First-principles data

r2SCAN meta-GGA run on Ag1 Au1 Ge2 La2 (P3m1, trigonal) finished: zz component of the Ag electric-field-gradient tensor in its principal axis system = 18.4 ×10²¹ V/m², η of the EFG at Ag = 0.00
r2SCAN meta-GGA run on Nb4 Sn3 Ti4 (I4/mmm, tetragonal) finished: enthalpy of formation = -0.24 eV per atom
r2SCAN meta-GGA run on NaLi3Pa2Se6 (C2/m) finished: average volume per atom = 24.2 Å^3/atom
r2SCAN meta-GGA run on Cu2NiSnS4 (P1) finished: N(EF) with SOC = 0.10 per eV per atom
r2SCAN+rVV10 run on C8H4CaO4 (P21/c) finished: hydrogen 1s occupation number per atom = 0.7, hydrogen 1s band centre (filled states only, valence band top at zero) = -5.20 eV, carbon 2p occupation number per atom = 2.6, carbon 2p band centre (filled states only, valence band top at zero) = -4.43 eV, oxygen 2p occupation number per atom = 4.8, oxygen 2p band centre (filled states only, valence band top at zero) = -3.00 eV
r2SCAN meta-GGA run on MgAg5Zn (P4/mmm) finished: closest Ag–Zn contact distance = 2.61 Å, Ag–Ag nearest-neighbor distance = 2.91 Å, closest Mg–Ag contact distance = 2.91 Å
r2SCAN meta-GGA run on Co28Al (I-43m) finished: total magnetic moment per atom = 1.73 μB per atom
r2SCAN meta-GGA run on B1 Eu2 Os2 Si2 (C2/m, monoclinic) finished: silicon 3p occupation number per atom = 2.7, centroid of the occupied Si 3p PDOS (EF = 0) = -3.14 eV, boron 2p occupation number per atom = 2.3, centroid of the occupied B 2p PDOS (EF = 0) = -2.91 eV
r2SCAN meta-GGA run on Ca1 Ga4 Sc2 (Immm, orthorhombic) finished: ωp = 3.42 eV, r.m.s. Fermi speed = 3.94 ×10⁵ m/s, electrical resistivity times electron MFP = 17.9 ×10⁻¹⁶ Ω m², lowest plasma frequency ωp = 2.35 eV, ωp,max = 4.54 eV, resistivity scaling figure of merit ρλ for the best axis = 10.8 ×10⁻¹⁶ Ω m²
r2SCAN meta-GGA run on Al4 Au3 Cu7 (C2/m, monoclinic) finished: hyperbolic bandwidth = 0.00 eV, average imaginary part of the interband relative permittivity (800–2500 nm) = 26
r2SCAN+rVV10 run on As1 Ba1 K1 S3 (P21/c, monoclinic) finished: energy above the hull (EAH) = 0.0 meV per atom, cohesive energy Ec = 3.96 eV per atom, crystal density = 3.44 g cm⁻³
r2SCAN+rVV10 run on C15H20Cl2NRh (P21/m, monoclinic) finished: effective electron mass at 2° to the [101] direction = 2.2 m0, electron effective mass along the b axis = 4.2 m0, effective electron mass at 9° to the [10−1] direction = 44 m0
r2SCAN meta-GGA run on Au1 Nb2 Ti1 (P4mm, tetragonal) finished: zz component of the Ti electric-field-gradient tensor in its principal axis system = 0.96 ×10²¹ V/m², η of the EFG at Ti = 0.00, Ti NQCC (absolute value) = 5.75 MHz, highest pure quadrupole resonance frequency of titanium = 1.23 MHz
r2SCAN meta-GGA run on Mn1 Rh1 Zn2 (I4/mmm, tetragonal) finished: total magnetic moment per atom = 1.07 μB per atom
r2SCAN+rVV10 run on Pa1 Rb2 S4 Sr1 (P2/m, monoclinic) finished: hole effective mass along [010] = 8.1 m0
r2SCAN+rVV10 run on Br2 I2 K2 Sn1 (C2/m, monoclinic) finished: electron density-of-states effective mass = 0.90 m0, conduction-band effective DOS at room temperature = 2.1e+19 cm⁻³, E_CB2 − E_CB1 = 0.80 eV, hole effective mass mh* = 1.0 m0, valence-band density-of-states effective mass = 2.0 m0, effective density of states at the valence band edge at room temperature = 6.9e+19 cm⁻³
r2SCAN meta-GGA run on In1 Sc1 Zr2 (I4/mmm, tetragonal) finished: hyperbolic bandwidth = 0.00 eV, average imaginary part of the interband relative permittivity (800–2500 nm) = 35
r2SCAN meta-GGA run on YScNpO6 (P-31c) finished: total magnetic moment per atom = 0.11 μB per atom
r2SCAN meta-GGA run on Hf1 N6 Sc5 (C2/m, monoclinic) finished: maximum ρλ over the transport axes = 22.9 ×10⁻¹⁶ Ω m²
r2SCAN+U run on Mg7 Ni1 O8 (P4/mmm, tetragonal) finished: pressure coefficient of the band gap dE_g/dP = 10.6 meV/GPa, calculated derivative of the band gap with respect to ln V = -1.82 eV, log-log slope of magnetic moment versus volume = 0.05, bulk modulus of elasticity = 171 GPa
r2SCAN+rVV10 run on Ag3 Bi2 Cs1 K2 (R-3m, rhombohedral) finished: electron density-of-states effective mass = 0.28 m0, conduction-band effective DOS at room temperature = 3.8e+18 cm⁻³, E_CB2 − E_CB1 = 0.85 eV, hole effective mass mh* = 0.58 m0, valence-band density-of-states effective mass = 4.2 m0, effective density of states at the valence band edge at room temperature = 2.2e+20 cm⁻³
r2SCAN+rVV10 run on C2H9N4NaO3S (P-1, triclinic) finished: stiffness matrix element C45 = -0.7 GPa, stiffness matrix element C46 = -1.0 GPa, stiffness matrix element C56 = -0.1 GPa
r2SCAN meta-GGA run on Fr1 La1 Nb2 O7 (P4/mmm, tetragonal) finished: splitting of the top two valence bands = 0.00 eV
r2SCAN meta-GGA run on C2 Ir1 La1 (Amm2, orthorhombic) finished: Bader partial charge averaged over La sites = 1.76 e, Bader partial charge averaged over Ir sites = -0.27 e, Bader partial charge averaged over C sites = -0.75 e